{"compound": "Mo((CH3)3CN)2Cl2(ads) → Mo(CH3C(CH2)(CH3)N)((CH3)3CN)Cl2(ads) + H(ads) on the Mo(110) surface precovered with 11.4 O atoms per nm²", "system": "1.75 nm² of surface per periodic cell", "method": "harmonic transition-state theory on RPBE//rev-vdW-DF2", "remark": "the layer rearranges into a higher form than its reference, and a lower one may exist; it may split as it lands; the layer has a lower arrangement that the search missed; the barrier may be too high, as the path starts above the reactants' lowest state; may be too fast, as any rise to the separated fragments isn't counted; the reactant is unbound in this method, so this means little", "log10 k_fwd (s⁻¹) at 200 °C": -5.0, "log10 k_fwd (s⁻¹) at 300 °C": -1.7, "log10 k_fwd (s⁻¹) at 400 °C": 0.6}
{"compound": "reaction Ru(EtCp)(dmpd)* + H* → Ru(dmpd)* + EtCpH* on Ru(10-11)", "system": "EtCpH: 1-ethylcyclopentadiene, dmpd: 2,4-dimethylpentadienyl", "method": "harmonic transition-state theory on RPBE//rev-vdW-DF2", "remark": "the path may rise further; only an estimate, as no saddle converged", "log10 of the forward rate constant in site⁻¹ s⁻¹ at 200 °C and unit coverages": -3.0, "log10 of the forward rate constant in site⁻¹ s⁻¹ at 300 °C and unit coverages": 0.0, "log10 of the forward rate constant in site⁻¹ s⁻¹ at 400 °C and unit coverages": 2.1, "base-10 logarithm of the per-site reverse rate constant in s⁻¹ at 300 °C and unit coverages": -15.0}
{"compound": "reaction Rh(C2H4)2(Cp)* → Rh(cyclo[CCHCHCHCH])(C2H4)2* + H* on Rh(211) precovered with 1.7 (Cp) per nm²", "system": "1.78 nm² of surface per periodic cell", "method": "harmonic transition-state theory on rev-vdW-DF2", "remark": "this method missed its lab check on clean surfaces' barriers; the layer rearranges into a higher form than its reference, and a lower one may exist; an adsorbate's ring lies on the surface, and has nearly left its metal; an adsorbed state may be short-lived; the search may have missed a lower arrangement of the layer; may be too fast, as any rise to the separated fragments isn't counted", "log10 k_fwd (s⁻¹) at 200 °C": 6.5, "log10 k_fwd (s⁻¹) at 300 °C": 7.8, "log10 k_fwd (s⁻¹) at 400 °C": 8.7}